First-principles data

## Ti6C2O [P42/mnm]
PBEsol results
heat of formation: -1.16 eV/atom

## LaNiSn [P6₃/mmc]
PBEsol results
heat of formation: -0.59 eV/atom

## HfV₂C₂ [C2]
RPA@r²SCAN results
heat of formation: -0.55 eV/atom

## CuRu₄Ni₃ [P2/m]
HSE06 results
heat of formation: 0.31 eV/atom

## Cr₂PdCu [P4/mmm]
PET-OMat-S (machine-learned potential) results
heat of formation: 0.22 eV/atom

## TiCo3CuAl [Amm2]
SOGGA results
heat of formation: -0.20 eV/atom

## PbHg2ZnS4 [R3m]
PBEsol results
heat of formation: -0.33 eV/atom

## ZnCuSn₂O₆ [R3]
PBEsol results
heat of formation: -1.40 eV/atom

## Fe₂PdB₂ [P4/mbm]
PBEsol results
heat of formation: -0.18 eV/atom

## C20H28O4 [P-1]
r²SCAN+D3(BJ) results
heat of formation: -0.20 eV/atom

## Cu₃AuZn [C2/c]
r²SCAN+SOC results
remark: doubtful: it includes the strain energy of another functional's geometry
heat of formation: -0.09 eV/atom

## ZrV2 [P6/mmm]
LDA results
heat of formation: 0.36 eV/atom

## Hf₂TiGe [Cmcm]
WC results
remark: doubtful: it includes the strain energy of another functional's geometry
heat of formation: -0.34 eV/atom

## Hg3Zn2STe4 [R3m]
HSE06 results
heat of formation: -0.38 eV/atom

## Ni₃AgSn₃ [Cm]
PET-OMat-S (machine-learned potential) results
heat of formation: -0.10 eV/atom

## Mg₄Ga₂N [I4₁/amd]
PBEsol results
heat of formation: -0.41 eV/atom

## Rb₂SbSeCl₅ [I4mm]
PET-MAD-S 1.6 (machine-learned potential) results
heat of formation: -1.39 eV/atom

## ZrFe₂In [P4/mmm]
LDA results
heat of formation: -0.11 eV/atom

## alpha-PbO2-type stannic oxide
HSE06 results
heat of formation: -1.71 eV/atom
experiment: SnO2 (tetragonal, P42/mnm): formation enthalpy = -580.7 kJ/mol (298 K)

## Pb₃Sc₂O₆ [I4/mmm]
WC results
heat of formation: -2.20 eV/atom

## In3B2PAs4 [Imm2]
TM results
remark: doubtful: it includes the strain energy of another functional's geometry
heat of formation: 0.18 eV/atom

## PdNi2Sn [P4/mmm]
AM05 results
remark: doubtful: it includes the strain energy of another functional's geometry
heat of formation: -0.24 eV/atom

## CsNaHgBi [R3m]
optB86b-vdW results
remark: doubtful: it includes the strain energy of another functional's geometry
heat of formation: -0.27 eV/atom

## HfNb₂Ga₄ [Immm]
r2SCAN results
heat of formation: -0.39 eV/atom